r²SCAN gives a neutral Zn<sub>Ni</sub> center in AsNiZn (P4/nmm) (24-atom simulation cell, with respect to the elemental phases) a formation energy of 0.9 eV.

r²SCAN gives a neutral C interstitial in VMo2 (I4/mmm) (27-atom cell, Mo-rich) (remark: doubtful) a formation energy of 0.2 eV.

PET-OMat-S (machine-learned potential) gives a neutral V-on-Mn antisite in ZrVMn4 (F-43m) (24-atom cell, from the pure elements) a formation energy of 0.0 eV.

SevenNet-0 (machine-learned potential) predicts that a neutral v<sub>In</sub> center (next to 4 In and 1 Te) in Bi<sub>2</sub>In<sub>5</sub>Te (Fmm2) (32-atom simulation cell, with respect to the elemental phases) has a formation energy of 0.2 eV.